DFT results

hexagonal GaN, P$_\text{N}$-F$_\text{i}$ complex, charge 0, spin 1/2, about Cs symmetry, nucleus: Ga with 4 N at 1.96 to 2.01 Å and 1 F at 2.08 Å, 3.75 Å from the atom with the most spin, mean of 2 alike by HSE06 (remark: this charge is never the stable one; the isotropic part lacks core polarization) -> smallest-magnitude principal value of the ⁶⁹Ga hyperfine tensor -10.6 MHz, middle principal value of A(⁶⁹Ga) by magnitude -12.0 MHz, ⁶⁹Ga A-tensor eigenvalue of largest magnitude -12.1 MHz